Computed values

When Ba₃La in #187 (with the lattice vectors of Ba₃Sr) is calculated with PBEsol, the DOS near E_F (about ±0.2 eV) is 1.679 states/eV per atom, the direction-averaged Drude plasma frequency is 2.265 eV, the Drude ħω_p (ab-plane component) is 2.328 eV, the Drude plasma frequency for light polarized along c is 2.134 eV, the directionally averaged resistivity–mean free path product is 27.61 10⁻¹⁶ Ω m² and the in-plane ρλ product is 25.41 10⁻¹⁶ Ω m².